Computed values

Crystal	Symmetry	Case	Theory	Result
(010)-oriented CoTa surface	Cmcm	8.3 Å thick film	HISS	density of states within about 0.2 eV of the Fermi energy 0.396 states/eV per atom
BaMgAg	P4/nmm	-	r²SCAN-L	density of states within about 0.2 eV of the Fermi energy 0.900 states/eV per atom
(100)-oriented Ru2YCP surface	Cmcm	3.7 Å thick film	r²SCAN+SOC	density of states within about 0.2 eV of the Fermi energy 0.445 states/eV per atom
(100)-oriented Mo4W2Ta2Ti surface	C2/m	12.8 Å thick film	HSE06 hybrid DFT	density of states within about 0.2 eV of the Fermi energy 0.559 states/eV per atom
Y3MgN	-	(10-10) film, slab thickness ca. 8 Å, Miller indices {211} in the underlying cubic lattice, Sc substitution at the outermost Y positions	SOGGA	density of states within about 0.2 eV of the Fermi energy 1.019 states/eV per atom
(11-20)-oriented Sn3TiSr surface	P6_3/mmc	3.5 Å thick film	r2SCAN meta-GGA	density of states within about 0.2 eV of the Fermi energy 1.135 states/eV per atom
(110)-oriented SnIrRuMg surface	F-43m	4.4 Å thick film	DFT (PBEsol)	density of states within about 0.2 eV of the Fermi energy 1.103 states/eV per atom
ScIrCoGa	F-43m	-	HSE06 hybrid DFT	density of states within about 0.2 eV of the Fermi energy 0.091 states/eV per atom
Ga4MgSr	P6/mmm	-	mBEEF	density of states within about 0.2 eV of the Fermi energy 0.429 states/eV per atom
(110)-oriented IrTaTi2 surface	P4/mmm	4.4 Å thick film	v2-sregTM	density of states within about 0.2 eV of the Fermi energy 0.987 states/eV per atom
(010)-oriented Mo6W3V2Nb surface	Cmmm	4.7 Å thick film	r²SCAN+SOC	density of states within about 0.2 eV of the Fermi energy 1.358 states/eV per atom
Ni3Pd	C2/m	-	DFT-LDA	density of states within about 0.2 eV of the Fermi energy 1.700 states/eV per atom; ⟨vF⟩ 2.311 10⁵ m/s; spin polarization ratio near the Fermi energy -79.55 %; maximum local spin moment 0.689 Bohr magnetons